Calculated properties

Q: What does PBEsol give for EuCdZnP2 (space group P3m1) (under biaxial strain of +1.5% in the (11-20) plane)?
A: The lattice constant a is 4.195 Å, the lattice constant c is 6.955 Å, the density is 6.214 g/cm³, the mean distance to the nearest neighbour is 2.605 Å, the shortest distance from Zn to its first shell of neighbours is 2.490 Å and the longest distance from Zn to its first shell of neighbours is 2.774 Å.

Task: estimate the PBE+D3(BJ) result for WS2 (space group P63/mmc) (-2.4% biaxial strain in the (0001) plane).
Answer: lattice constant a 3.078 Å, lattice constant c 12.23 Å, density 8.208 g/cm³, mean distance to the nearest neighbour 2.393 Å, shortest distance from W to its first shell of neighbours 2.393 Å and longest distance from W to its first shell of neighbours 2.393 Å
In the lab, unstrained WS2 (molybdenite, P63/mmc) shows a density of 7.7325 g/cm³ (299 K, X-ray diffraction). In the lab, unstrained WS2 (tungstenite, P63/mmc) shows a = 3.154, c = 12.362 Å.

Task: estimate the r2SCAN+D3(BJ) result for WMoSe2Te2 (space group P-6m2) (under biaxial strain of +1.5% in the (0001) plane).
Answer: lattice constant a 3.467 Å, lattice constant c 13.46 Å, density 8.209 g/cm³, mean distance to the nearest neighbour 2.638 Å, shortest distance from Se to its first shell of neighbours 2.566 Å and longest distance from Se to its first shell of neighbours 2.566 Å

Q: What does PBE give for RuCuAl (space group F-43m)?
A: The lattice constant a is 5.677 Å, the density is 6.956 g/cm³, the mean distance to the nearest neighbour is 2.458 Å, the shortest distance from Ru to its first shell of neighbours is 2.458 Å and the longest distance from Ru to its first shell of neighbours is 2.458 Å.

Task: estimate the PBE+D3(BJ) result for ordered Ga0.625Al0.375Se (space group P3m1).
Answer: lattice constant a 3.756 Å, lattice constant c 32.02 Å, density 4.505 g/cm³ and mean distance to the nearest neighbour 2.464 Å

Q: What does PBEsol give for RbKNb2O6 (space group Amm2)?
A: The lattice constant a is 3.983 Å, the lattice constant b is 7.968 Å, the lattice constant c is 8.249 Å, the density is 5.155 g/cm³ and the mean distance to the nearest neighbour is 2.099 Å.

Task: estimate the PBEsol result for Ca3Zr3Sn2C2 (space group P-4m2).
Answer: lattice constant a 4.683 Å, lattice constant c 9.370 Å, density 5.295 g/cm³, mean distance to the nearest neighbour 2.500 Å, shortest distance from C to its first shell of neighbours 2.213 Å and longest distance from C to its first shell of neighbours 2.472 Å

Task: estimate the PBE result for BiRuO3 (space group R3c) (under biaxial strain of +0.5% in the (0001) plane).
Answer: lattice constant a 5.824 Å, lattice constant c 12.65 Å, density 9.596 g/cm³, mean distance to the nearest neighbour 2.134 Å, shortest distance from O to its first shell of neighbours 2.070 Å and longest distance from O to its first shell of neighbours 2.084 Å